r2SCAN+U run on monoclinic Ca2NiO6Pa (space group #12) finished: electron DOS effective mass = 10 m_e, effective density of states for electrons at T = 300 K = 8.3e+20 per cm³, E(next same-spin CB) − E(lowest CB) = 1.50 eV, effective hole mass = 2.0 m_e, density-of-states mass m_d* for holes = 2.5 m_e, effective density of states at the valence band edge at 300 K = 1e+20 per cm³
r2SCAN run on tetragonal Al2TiZn (space group #123) finished: V/N = 15 A^3/atom
r2SCAN run on orthorhombic CoFeGe4 (space group #65) finished: E_form = 0.1 eV per atom
r2SCAN run on hexagonal C2GaHf4Te (space group #187) finished: energy width ΔE of the hyperbolic window = 0.00 eV, avg. Im ε_inter for λ from 800 to 2500 nm = 33
r2SCAN+U run on rhombohedral K2Nb3O12Pu (space group #166) finished: V/N = 16 A^3/atom
r2SCAN run on cubic AlSe8W4 (space group #216) finished: effective density of states at the valence band edge at 300 K = 5.9e+20 per cm³, VB1–VB2 splitting in the spin channel of the VBM = 0.10 eV, magnitude of the VBM offset between spin channels = 0.03 eV
r2SCAN run on tetragonal GaGe3La2Ni4 (space group #115) finished: maximum ρλ over the transport axes = 26.9 ×10⁻¹⁶ Ω m²
r2SCAN+U+rVV10 run on tetragonal BaCl4Fe (space group #98) finished: V/N = 32 A^3/atom
r2SCAN run on trigonal INiO6Sc (space group #163) finished: conduction-band effective mass = 2.20 m_e
r2SCAN run on CaRh2Sn2 (space group I4/mmm) finished: energy width ΔE of the hyperbolic window = 0.00 eV, avg. Im ε_inter for λ from 800 to 2500 nm = 25
r2SCAN+rVV10 run on tetragonal BiMgY2 (space group #123) finished: interband contribution to ε_2 at 0.5 eV = 4.9, interband contribution to ε_2 at 0.75 eV = 11, interband contribution to ε_2 at 1 eV = 18, interband contribution to ε_2 at 1.25 eV = 23, interband contribution to ε_2 at 1.5 eV = 27, interband contribution to ε_2 at 2 eV = 21
r2SCAN run on monoclinic OPdSc2 (space group #12) finished: plasma frequency = 2.78 eV, RMS Fermi velocity = 3.09 ×10⁵ m/s, ρλ = 22.0 ×10⁻¹⁶ Ω m², minimum unscreened plasma frequency = 1.95 eV, ħω_p (max) = 3.45 eV, ρλ product along the best axis = 16.5 ×10⁻¹⁶ Ω m²
r2SCAN run on hexagonal NiOSZn (space group #186) finished: net magnetization = 0.0 Bohr magnetons per atom
r2SCAN run on monoclinic Hf5N6Nb (space group #12) finished: E_form = -1.8 eV per atom
r2SCAN+rVV10 run on tetragonal As2Ca4Sb (space group #122) finished: bare intraband plasma frequency ħω_p = 1.90 eV, first (lowest) plasmon energy = 13.88 eV, solar absorptivity of the opaque material = 69 %, T_vis of a 10 nm film = 74 %, energy width ΔE of the hyperbolic window = 0.00 eV, avg. Im ε_inter for λ from 800 to 2500 nm = 10
r2SCAN run on orthorhombic PtRh2Zn8 (space group #71) finished: D(E_F) = 0.29 per eV per atom